r²SCAN run on trigonal Os3Pd4Re5 (space group P3m1), no spin finished: energy of formation = -0.03 eV/atom
r²SCAN run on cubic CsFeO4Ti (space group F-43m) finished: density = 3.33 g/cm³, cohesive energy = 5.51 eV/atom